When Ti3Ni3Zn2Ga (Amm2, no. 38) is calculated with r2SCAN meta-GGA, the magnetic moment is 0.00 μB/atom.